## orthorhombic Rh6CuIn3Ga2 in Cmmm, #65, (132)-oriented surface
r2SCAN results
work function: 4.6 eV

## Rh2CuZn3 in Cmmm, (010) surface
r²SCAN+rVV10 results
work function: 4.8 eV

## monoclinic HfZr4O in C2/c, #15, (10-1)-oriented surface
r2SCAN results
work function: 3.4 eV

## cubic perovskite SrTaO3 in Pm-3m, (100) surface
r2SCAN results
work function: 2.5 eV